Q: What does DFT-PBEsol give for the hafnium niobium carbide HfNbC [Pmn2_1]?
A: The calculated band gap Eg is 0.00 eV.

Task: estimate the DFT-HSE06 result for the promethium chloride PmCl3 [P6_3/mmc] (remark: 4f levels left out).
Answer: calculated lowest direct bandgap 4.41 eV and calculated band gap including spin-orbit coupling 4.40 eV

Q: What does DFT-r2SCAN give for the (100) surface of ZrCuGa2 [P4/mmm]?
A: The E_surf is 1.64 J/m2.

Task: estimate the DFT-r2SCAN result for Zr4VNi4P4 [I4/m].
Answer: mass density 6.98 g/cm3, signed distance to the hull of all other phases (positive above) 69 meV per atom, cohesion energy 5.68 eV atom⁻¹ and N(EF) 0.66 per eV per atom

Task: estimate the TASK result for the sodium erbium titanium oxide NaErTi2O6 [Pmc2_1] (remark: 4f levels left out).
Answer: calculated energy difference ΔEg between the smallest direct and fundamental band gaps in TASK 0.03 eV

Task: estimate the DFT-r2SCAN result for a (11-23)-oriented surface of intermetallic Zr2IrAl3 [R-3m].
Answer: E_vac − EF 4.04 eV

Q: What does DFT-r2SCAN give for intermetallic MnCu5 [C2/m] (remark: 61% if the elements aren't told apart)?
A: The area fraction of the dominant facet family in the Wulff shape is 28 %.

Task: estimate the DFT-r2SCAN result for the zirconium indium nitride Zr3InN [Cmcm].
Answer: incompressibility 135 GPa

Q: What does r2SCAN+rVV10 give for a (20-1)-oriented surface of Ga3AsTeSe2 [Cm] (remark: may be polar)?
A: The E_surf is 0.60 J/m2.

Task: estimate the DFT-r2SCAN result for a (102)-oriented surface of B27 YCu.
Answer: E_vac − EF 3.21 eV

Q: What does a learned potential, on slabs that it relaxed and DFT didn't give for the barium yttrium oxide Ba3Y2O6 [I4/mmm]?
A: The average surface energy of the equilibrium crystal shape from slabs relaxed with a machine-learned potential rather than DFT is 0.82 J/m2, the percentage area of the dominant form in the equilibrium habit, from slabs optimised with a machine-learned interatomic potential and not DFT is 52 %, the flatness of the Wulff polyhedron based on surface slabs relaxed only with a machine-learned force field is 1, the elongation of the Wulff construction from slabs optimized with a machine learning interatomic potential but not with DFT is 1.01 and the equilibrium morphology sphericity (slabs optimised by ML potential, not by DFT) is 0.913.

Task: estimate the DFT-HSE06 result for Zn2GaAsN4 [I-4].
Answer: HSE06 conduction-band complexity factor 1, effective mass m* of electrons along the axis of smallest mass from the HSE06 hybrid functional 0.22 m0, HSE06 conduction-band effective mass in the heavy-mass direction 0.23 m0, min[E_CB2(k) − E_CB1(k)] for k near the CBM (HSE06) 1.44 eV, assured electron complexity factor (HSE06) 1 and assured conduction-band density of states effective mass at the HSE06 level 0.22 m0

Q: What does DFT-HSE06 give for Pb2P2O7 [P-1] (remark: without LO-TO splitting)?
A: The highest-frequency Γ mode without LO–TO splitting is 1144 cm^-1.

Task: estimate the DFT-r2SCAN result for the (101) surface of Zr8N5 [P-4m2].
Answer: E_surf 2.21 J/m2

Task: estimate the DFT-r2SCAN result for the copper osmium molybdenum oxide Cu16OsMo7O32 [P1] (remark: the magnetic order is undecided).
Answer: maximum local moment m_max 0.60 μB and spontaneous magnetization 0.03 T

Q: What does DFT-r2SCAN give for V5Mn4Os [P4/mmm]?
A: The Wulff shape elongation is 1, the Wulff shape flatness is 1.06, the area-averaged γ of the equilibrium crystal shape (ECS) is 2.43 J/m2, the formation energy at a particle size of 5 nm is 0.002 eV atom⁻¹ and the particle sphericity from the Wulff construction is 0.95.

Q: What does DFT-r2SCAN give for Cd2GeSiP4 [I-4]?
A: The shear modulus of elasticity is 41 GPa and the Young's modulus E is 104 GPa.

Q: What does DFT-r2SCAN give for the potassium titanium oxide K2TiO3 [Cmcm]?
A: The mean atomic volume is 15.8 Å³ per atom.

Q: What does DFT-r2SCAN give for Zr4CoAg [P4/mmm] (remark: the magnetic order is undecided)?
A: The magnetic moment is 0.00 μ_B/atom.

Task: estimate the r2SCAN+rVV10 result for a (021)-oriented surface of Na2MgBr2Cl2 [Pbam].
Answer: E_surf 0.34 J/m2

Task: estimate the DFT-r2SCAN result for ZrFe2Si2 [Pbcm].
Answer: magnetic moment 0.00 μ_B/atom

Q: What does DFT-PBEsol give for the zirconium antimonide Zr5Sb4 [P6_3/mcm]?
A: The shear modulus of elasticity is 57 GPa and the Young's modulus E is 148 GPa.

Task: estimate the r2SCAN+rVV10 result for MoGa31Sb8As24 [Cm].
Answer: incompressibility 67 GPa

Q: What does DFT-r2SCAN give for the gadolinium telluride Gd5Te7 [C2/m]?
A: The mean atomic volume is 35.1 Å³ per atom.